Simulation summary

Compound  Symmetry  Functional  Result  expt.
LiSr₂ReO₆  R-3  r2SCAN  density 6.33 g/cm³; cohesive energy 5.55 eV/atom  -
CaNi₂Zn₃  P6/mmm  r2SCAN  density 6.36 g/cm³; energy above competing phases -37 meV/atom; cohesive energy 2.94 eV/atom; states at Fermi level 0.50 per eV per atom  -
Ti2Ni3Pt3  P63/mmc  r2SCAN  density 13.24 g/cm³; cohesive energy 5.74 eV/atom; states at Fermi level 0.091 per eV per atom  -
Mg₂TaN₃  Cc  r²SCAN+rVV10  density 7.28 g/cm³; energy above competing phases 10 meV/atom; cohesive energy 5.76 eV/atom  -
CaOs2P2  I4/mmm  r2SCAN  density 9.87 g/cm³; energy above competing phases -41 meV/atom; cohesive energy 5.76 eV/atom; states at Fermi level 0.26 per eV per atom  -
SrGaN  P4/nmm  r2SCAN  density 5.08 g/cm³; energy above competing phases 22 meV/atom; cohesive energy 3.86 eV/atom; states at Fermi level 0.17 per eV per atom  -
LuOI (lutetium oxyiodide)  Cmcm  r²SCAN+D4  density 6.49 g/cm³; energy above competing phases 56 meV/atom  -
CsYHgTe3  Cmcm  r²SCAN+rVV10  density 6.08 g/cm³; energy above competing phases -26 meV/atom; cohesive energy 3.42 eV/atom  -
YGaS2  R-3m  r²SCAN+rVV10  density 3.93 g/cm³; energy above competing phases 178 meV/atom; cohesive energy 4.91 eV/atom  -
Cd₂PbAs₂  P-3m1  r2SCAN  density 7.60 g/cm³; energy above competing phases -17 meV/atom; cohesive energy 2.32 eV/atom  -
Hf₃Nb₄Ag  P4/mmm  r2SCAN  density 10.88 g/cm³; energy above competing phases 35 meV/atom; cohesive energy 5.96 eV/atom; states at Fermi level 1.06 per eV per atom  -
Ca₂PdH₄  I4/mmm  r²SCAN+rVV10  density 3.69 g/cm³; energy above competing phases 153 meV/atom; cohesive energy 3.11 eV/atom; states at Fermi level 0.38 per eV per atom  -
BaCu2As4  I4/mmm  r2SCAN  density 5.92 g/cm³; energy above competing phases 75 meV/atom; cohesive energy 3.44 eV/atom; states at Fermi level 0.26 per eV per atom  -
Tl₃InMo₂O₈  C2  r²SCAN+rVV10  density 6.67 g/cm³; energy above competing phases 83 meV/atom; cohesive energy 4.83 eV/atom  -
SrTa₂O₆ (strontium metatantalate)  P-31m  r2SCAN  density 6.98 g/cm³; energy above competing phases 36 meV/atom; cohesive energy 7.12 eV/atom  -
Li₂AgGe  R-3m  r²SCAN+rVV10  density 5.38 g/cm³; energy above competing phases -30 meV/atom; cohesive energy 2.93 eV/atom; states at Fermi level 0.14 per eV per atom  -
Nb₅VTe₄  P4/mmm  r²SCAN+rVV10  density 7.71 g/cm³; cohesive energy 5.26 eV/atom; states at Fermi level 0.549 per eV per atom  -
PdPS (palladium phosphide sulfide)  P2₁/c  r2SCAN  density 5.30 g/cm³; cohesive energy 3.96 eV/atom  PdPS (Pbcn): density 5.23 g/cm³ (single crystal, from lattice constants, X-ray diffraction)
ThOTe (thorium oxytelluride)  P4/nmm  r2SCAN  density 8.52 g/cm³; energy above competing phases -92 meV/atom; cohesive energy 6.57 eV/atom  density 9.72 g/cm³ (PbFCl type, X-ray density, X-ray diffraction)
La₄O₅F₂  R-3m  r2SCAN  density 6.31 g/cm³; energy above competing phases 4 meV/atom; cohesive energy 6.82 eV/atom  -
NaCa(CN₂)(N₃)  P2/m  r2SCAN  density 2.10 g/cm³; energy above competing phases 29 meV/atom; cohesive energy 4.89 eV/atom  -
U₂Zr₃SnSb₃  P6₃/mcm  r2SCAN  density 9.74 g/cm³; cohesive energy 4.96 eV/atom; states at Fermi level 0.787 per eV per atom  -
RbFeS₂  C2/c  r²SCAN+rVV10  density 3.27 g/cm³; cohesive energy 4.03 eV/atom  density 3.21 g/cm³ (X-ray density, X-ray diffraction)
VGaAl2  P4/nmm  r2SCAN  density 5.06 g/cm³; cohesive energy 3.96 eV/atom; states at Fermi level 0.19 per eV per atom  -